amorphous Ta2O5 with 4.7 OH per nm², C atom (in C8H20N2OTa; bonded to 3 H and C; C-C 1.52 Å) of the adsorbed product of the step O-Ta(NtBu)(NEt2)2* + H2O → O-Ta(NtBu)(NEt2)(OH)* + HNEt2 (earlier: Ta(NtBu)(NEt2)3 binds at O-H and loses NEt2 as HNEt2), coverage 0.79 per nm²; r2SCAN ΔSCF on r2SCAN+rVV10 geometries (remark: its lab check passed, but had no case like this; one small patch, and a learned potential made the glass; the surface is metastable, as it has a lower form; the product may have lower forms); core-level C 1s binding energy (from the vacuum level of the adsorbate-free surface, calibrated to one measured line): 289.72 eV
bare Al(111), C atom (in CO; bonded to O, and to Al of the surface) of the adsorbed product of the step CCTBA → CO* + C11H10Co2O5* (CCTBA dissociates at its Co-C bond), coverage 0.91 per nm²; r2SCAN ΔSCF on r2SCAN+rVV10 geometries (remark: its lab check passed, but had no case like this; the product may have lower forms); core-level C 1s binding energy (from the Fermi level, calibrated to one measured line): 285.77 eV